| Compound | System | Method | Remark | XPS chemical shift of Y 3d5/2 from the substrate component [eV] |
|---|---|---|---|---|
| fluorinated bixbyite Y₂O₃(111) slab with 3.1 bridge-site F atoms per nm² of surface | surface Y atom (bonded to 5 O, and to F of the adsorbate; 1.5 Å below the adsorbate-free surface's top heavy atom) beside reacted hexafluoroacetylacetone (enol) (split into C5HF6O2 (on Y) and H (on O)), θ = 0.52 nm⁻² | HSE06 ΔSCF on r²SCAN+rVV10 geometries | its lab check passed, but had no case like this; other products may be lower; less sure for a transition metal in a compound | 0.44 |